Computed values

| Compound | Symmetry | System | Functional | Remark | Defect formation energy [eV] |
|---|---|---|---|---|---|
| Al<sub>3</sub>CuCo<sub>3</sub>Ru | P4mm | neutral Al vacancy defect (next to 9 Al, 1 Co and 4 Ru), pure-element reservoirs, 32-atom supercell | r2SCAN | - | 2.9 |
| Pd<sub>2</sub>LaBaAs<sub>2</sub> | P-3m1 | neutral Pd-on-As antisite defect, pure-element reservoirs, 24-atom supercell | HSE06 | doubtful: it includes the strain energy of another functional's geometry | 2.2 |
| GaB<sub>2</sub>P<sub>3</sub> | P3m1 | neutral P vacancy defect (site 5 of 6), pure-element reservoirs, 48-atom supercell | r2SCAN | - | 3.5 |
| GaIn<sub>5</sub>P<sub>3</sub>As<sub>3</sub> | Cm | neutral Ga-on-P antisite defect (site 1 of 3), pure-element reservoirs, 36-atom supercell | r2SCAN | doubtful | 2.3 |
| ZnCuTi<sub>6</sub> | P4/mmm | neutral interstitial N, pure-element reservoirs, 32-atom supercell | r2SCAN | - | -2.8 |
| ordered HfS<sub>0.5</sub>Se<sub>1.25</sub>Te<sub>0.25</sub> | Pm | neutral Te vacancy defect, pure-element reservoirs, 48-atom supercell | rMS-RPBEl | doubtful: it includes the strain energy of another functional's geometry | 1.9 |
| RhMg<sub>2</sub>Si | P6<sub>3</sub>/mmc | neutral Rh vacancy defect, pure-element reservoirs, 32-atom supercell | r2SCAN-L | doubtful: it includes the strain energy of another functional's geometry | 3.5 |
| LaNi3Cu | Imma | neutral Ni vacancy (6-fold site), 30-atom cell, from the pure elements | MACE-MPA-0 (machine-learned potential) | - | 1.0 |
| Ni<sub>3</sub>Fe<sub>4</sub> | P-1 | neutral Ni vacancy defect (site 2 of 3), supercell size: 28 atoms, chemical potential limit: Fe-rich | r2SCAN | - | 1.9 |
| SrBPO5 | P3121 | neutral H interstitial, 24-atom cell, from the pure elements | HSE06 | - | 3.0 |
| Ti2TaRuAl4 | Pmm2 | neutral Ti-on-Ta antisite, 32-atom cell, from the pure elements | r2SCAN+SOC | doubtful: it includes the strain energy of another functional's geometry | -0.5 |
| Sn2Ge2STe3 | Pm | neutral Ge-on-Sn antisite (2-fold site), 32-atom cell, from the pure elements | LDA | doubtful: it includes the strain energy of another functional's geometry | 0.6 |
| PdNi7Ge2Si6 | Pm | neutral Ge-on-Ni antisite (next to 2 Ni, 2 Pd and 6 Si), 32-atom cell, from the pure elements | r2SCAN+rVV10 | - | 3.2 |
| Sn<sub>3</sub>AuPd<sub>4</sub>Ba<sub>2</sub> | P-4m2 | neutral Au vacancy defect, pure-element reservoirs, 40-atom supercell | PBEsol | doubtful: it relaxed to a cell whose proportions differ from the given one's by over 8% | 1.1 |
| Na4MgSi2Se6 | C2 | neutral Na vacancy (site 3 of 4), 26-atom cell, from the pure elements | rSCAN | doubtful: it includes the strain energy of another functional's geometry | 3.2 |
| Zr<sub>2</sub>Hf<sub>3</sub>C<sub>2</sub>N<sub>3</sub> | Cm | neutral N-on-C antisite defect (next to 6 Hf), pure-element reservoirs, 30-atom supercell | HSE06 | doubtful: it includes the strain energy of another functional's geometry | -1.3 |